Computed values

alpha-WB (I41/amd); DFT-r2SCAN; calculated E_g 0.0 eV; vs measured: band gap = 0 eV (a metal, no gap)